Within HSE06, Cd4HgSe2Te3 (R3m) (at 2 GPa) is found to have a volumetric change of -4.078 %.
Within HSE06, tetragonal Ni5Co2Sn (I4/mmm) (10 GPa) is found to have a total magnetic moment per atom of 0.87 Bohr magnetons per atom.
tetragonal Ta4Ti3W (P4/mmm) was studied in PET-OMAD-S (machine-learned potential), where its bulk modulus B equals 146 GPa.
monoclinic GaB3NPAs2 (Cm) was studied in PBEsol, where its polycrystalline longitudinal sound velocity equals 7.763 km s⁻¹, its shear sound speed (polycrystalline) equals 4.715 km s⁻¹ and its θ_D^el equals 667.2 K.
FePd2Au (R-3m) was studied in r2SCAN, where its total magnetic moment per atom equals 0.97 Bohr magnetons per atom.
Within MACE-MPA-0 (machine-learned potential), Zn7Se6Te (R3m) is found to have a ΔH_f of -0.68 eV per atom.
Within HSE06, tetragonal TaAu (P4/mmm) is found to have an elastic modulus C13 of 156.6 GPa, an elastic modulus C33 of 317.9 GPa, an elastic modulus C44 of 124.6 GPa, a Voigt-Reuss-Hill Poisson ratio ν_VRH of 0.322, a polycrystalline longitudinal sound velocity of 4.222 km s⁻¹ and a shear sound speed (polycrystalline) of 2.164 km s⁻¹.
monoclinic BaHfSb2O8 (C2/m) (keeping the BaHfAs2O8 lattice) was studied in r2SCAN0, where its theoretical energy gap equals 5.37 eV.